Crystal; Symmetry; Case; Method; Remark; Result
diamond cubic Si; Fd-3m; Ni on Si's site, in its lowest form at each charge; DD-r2SCAN; -; "relaxation volume of the defect with charge +1, electron chemical potential at the VBM -6.7 Å3; relaxation volume in charge state +1 with the Fermi level at the conduction band minimum -9.4 Å3; (dE_f/dε_∥)_min over orientations, (001) biaxial strain, tension positive, q = +1, E_F = E_VBM 12 meV/%; biaxial strain coefficient of the defect formation energy ((001) plane, tensile positive), highest value over all orientations, charge state +1, Fermi energy at the valence-band edge 72 meV/%; strain derivative of the defect formation energy for uniaxial stress along [110] (tensile strain positive), charge state +1, E_F at the VBM, minimum over defect orientations -40 meV/%; formation energy change per unit tensile strain under [110] uniaxial stress, highest value over orientations, q = +1, E_F at the valence band maximum 51 meV/%"
4H-SiC; P63mc; Pt on Si's site, in its lowest form at each charge; HSE06 hybrid DFT; not checked against measurements; "relaxation volume of the defect with charge +1, electron chemical potential at the VBM 6.0 Å3; relaxation volume in charge state +1 with the Fermi level at the conduction band minimum 6.4 Å3; change in formation energy per unit tensile biaxial strain in the (001) plane for charge state +1 with the Fermi level at the valence band maximum -122 meV/%; formation energy strain slope, uniaxial tension ∥ [100], q = +1, E_F − E_VBM = 0 -48 meV/%"
monoclinic HfO2; -; Ru_{i}, most stable geometry for each charge state; HSE06 hybrid DFT; not checked against measurements; "relaxation volume of the defect with charge +1, electron chemical potential at the VBM 8.8 Å3; relaxation volume in charge state +1 with the Fermi level at the conduction band minimum 8.8 Å3"